## Ga4AlBAs4Sb2 (space group No. 8)
optB88-vdW results
remark: doubtful: the gap is so narrow that the bands may be inverted
direction-averaged hole mass mh (harmonic mean): 0.071 m_e

## BeZnTe2 (space group No. 8)
mTASK results
direction-averaged hole mass mh (harmonic mean): 0.294 m_e

## Mg2Cd3SSe4 (space group R3m)
r2SCAN results
direction-averaged hole mass mh (harmonic mean): 0.423 m_e

## BrCl (space group Cmcm)
TASK results
direction-averaged hole mass mh (harmonic mean): 1.654 m_e

## InBiS (space group No. 12), two-dimensional crystal, thickness of 3 layers
rVV10 results
direction-averaged hole mass mh (harmonic mean): 0.149 m_e

## Rb2InBiI6 (space group R3)
mTASK results
direction-averaged hole mass mh (harmonic mean): 0.133 m_e

## MgHgZn2Se4 (space group No. 121)
r2SCAN results
direction-averaged hole mass mh (harmonic mean): 0.311 m_e

## BaSiTe3 (space group No. 2)
PBEsol+D3(BJ) results
direction-averaged hole mass mh (harmonic mean): 0.943 m_e

## Ba3Sc4O9 (space group No. 166)
r2SCAN results
direction-averaged hole mass mh (harmonic mean): 1.254 m_e

## ZnTe (space group No. 166), two-dimensional crystal, 1L
rSCAN results
direction-averaged hole mass mh (harmonic mean): 0.243 m_e

## K2PbW2O8 (space group No. 166)
r2SCAN+rVV10 results
direction-averaged hole mass mh (harmonic mean): 1.231 m_e

## Se4TeO (space group No. 5)
EV93 results
direction-averaged hole mass mh (harmonic mean): 0.480 m_e
median photon energy of the optical transitions: 2.916 eV

## NaAuI3 (space group C2/m)
WC results
remark: doubtful
direction-averaged hole mass mh (harmonic mean): 1.028 m_e

## Ba2MgB2S6 (space group C2/m)
HISS+SOC results
remark: doubtful
direction-averaged hole mass mh (harmonic mean): 0.759 m_e

## Cs2HfCl5I (space group No. 107)
vdW-DF-cx results
direction-averaged hole mass mh (harmonic mean): 0.912 m_e

## CsKNa2Te2 (space group No. 11)
PBEsol results
direction-averaged hole mass mh (harmonic mean): 0.953 m_e